Simulation summary

crystal  space group  system  theory  remark  result
AlBaSiF(1 0 0) surface  No. 129  4.2 Å thick layer  r²SCAN+D4+SOC  -  EA 3.0 eV
Ti₂In₂O₇  No. 12  -  PBEsol  -  Debye temperature from elastic constants 417.2 K
A15 SnV₃  -  rhenium substitutional on vanadium (Re_V), 1/24 substitution  r²SCAN+SOC  -  density of states within about 0.4 eV of the Fermi energy 1.146 states/eV per atom
Al₂Mg  No. 70  germanium substitutional on aluminum (GeAl) (next to 8 Al and 4 Mg), 1/16 substitution  r²SCAN+SOC  -  density of states within about 0.4 eV of the Fermi energy 0.393 states/eV per atom
Bi₂In₃La(0 0 1) surface  No. 15  4.6 Å thick layer  optPBE-vdW  -  EA 4.2 eV
AlWO₄  No. 12  -  LDA  -  computed band gap 1.0 eV
AlCrSe₃  No. 36  neutral chromium self-interstitial (Crᵢ), relative to the pure elements, supercell of 30 atoms  r2SCAN  doubtful: it includes the strain energy of another functional's geometry  formation energy E_f 0.7 eV
Al₂Mg₃Se₆  No. 146  neutral aluminum self-interstitial (Alᵢ), 33 atoms/cell  TASK  -  net magnetic moment of the simulation cell (spin only) 0.993 μ_B; maximum spin magnetic moment on a single atom 0.214 μ_B
CsAuClF2  C2/m  (010) surface, 9.8 Å film  HSE06  -  computed Eg (direct) 2.793 eV
KLaS2  R-3m  Bi substituting for La, 1 in 7  HSE06  -  substitution energy 5.1 eV
PtGeTe  P213  neutral Te vacancy, 24-atom cell, from the pure elements  MACE-MPA-0+D3(BJ) (machine-learned potential)  -  formation energy E_f 2.7 eV
MgBa₂P₂  No. 72  -  r2SCAN  -  length of lattice vector a 7.070 Å; unit-cell parameter b 13.11 Å; unit-cell edge length c 6.488 Å
Sr6ZnBi2  P-62m  (10-10) surface, 22.9 Å film  BEEF-vdW  doubtful  density of states within about 0.2 eV of the Fermi energy 0.552 states/eV per atom
Sn₃Si₅CGe₇  No. 8  neutral silicon vacancy (VSi) (site 3 of 5), relative to the pure elements, supercell of 48 atoms  rSCAN  doubtful: it includes the strain energy of another functional's geometry  formation energy E_f 2.8 eV
Al₃RhSc₂YSi₂  No. 38  neutral yttrium-on-aluminum antisite defect (YAl) (site 2 of 2), 36 atoms/cell  PBEsol  -  density of states within about 0.4 eV of the Fermi energy 0.421 states/eV per atom
Pd₂LaMgGe₂  No. 164  -  PBEsol  -  elastic modulus C33 138.9 GPa; elastic modulus C44 45.16 GPa; Poisson's ratio (Voigt–Reuss–Hill average) 0.316; longitudinal acoustic velocity (polycrystalline average) 4.570 km/s; transverse elastic wave velocity in the polycrystal 2.370 km/s; Debye temperature from elastic constants 296.3 K
WTaTi  No. 156  manganese substitutional on tantalum (MnTa), 1/9 substitution  HSE06  -  density of states within about 0.4 eV of the Fermi energy 0.751 states/eV per atom
Y4ScSe7  Cm  neutral Sc-on-Y antisite (site 2 of 4), 36-atom cell, from the pure elements  LDA  doubtful: it includes the strain energy of another functional's geometry  formation energy E_f 0.7 eV
HP2-SiS₂  -  iron substitutional on silicon (FeSi) (site 2 of 3), 1/12 substitution  r2SCAN  -  computed widest band gap in the vicinity of the Fermi level 0.476 eV; computed HOMO-LUMO gap 0.174 eV
Al₆NiRh₃  No. 156  neutral nickel-on-rhodium antisite defect (NiRh) (site 2 of 3), 30 atoms/cell  vdW-DF3-opt2  -  density of states within about 0.4 eV of the Fermi energy 0.452 states/eV per atom
Cu₉NiLi₂  No. 164  -  SevenNet-l3i5 (machine-learned potential)  -  incompressibility 117 GPa
Zn₅Ag₂Rh(1 0 0) surface  No. 139  9.8 Å thick layer  HSE06  -  computed band gap 0.0 eV
Ge₇C  No. 160  neutral carbon vacancy (VC), biaxially strained by -1.6% in the (111) plane, supercell of 32 atoms, germanium-rich  SCAN  doubtful: it includes the strain energy of another functional's geometry  formation energy E_f 2.3 eV
Hf₅Te₄(1 1 0) surface  No. 87  22.5 Å thick layer  PBEsol  -  vacuum work function 3.6 eV